First-principles data

When the band of the umbrella of CH3 bonded to O (2 modes per cell) at the reacting site after the step O-Hf(OMe)3* → O-HfH(OMe)2* + H2C=O (earlier: Hf(OMe)4 monomer binds at O-H and loses OMe as MeOH) on α-cristobalite SiO2(101) with 4.9 single silanols per nm² (1.6 nm² cell) is calculated with r2SCAN+rVV10 (remark: not checked against measurements; the product may have lower forms), the infrared intensity (per cell, field normal to the surface) is 0.6 km/mol.